Calculated properties

Compound; Symmetry; Case; Theory; Remark; ΔE_f [eV atom⁻¹]
Co2NpSi2; I4/mmm, No. 139; -; rMS-RPBEl; not the ground state; -0.40
Cr4Mn3Ru; Pmmm, No. 47; -; MACE-MPA-0 (machine-learned potential); -; 0.09
C4CrTi3; R-3m, No. 166; -; LDA; doubtful: it includes the strain energy of another functional's geometry; -0.66
CdSe4Sn3; R-3m, No. 166; R3m-ordered, unlike-pair fraction 25%; r2SCAN; -; -0.46
CoHfSi2Zr; I-4m2, No. 119; -; MACE-MPA-0 (machine-learned potential); -; -0.60
stannite copper cadmium tin selenide; -; -; rSCAN; doubtful: it includes the strain energy of another functional's geometry; -0.45
Au6InSr2; Fm-3m, No. 225; -; PBEsol; -; -0.49
InLaMg2Si; I4mm, No. 107; -; PET-MAD-S 1.6 (machine-learned potential); -; -0.49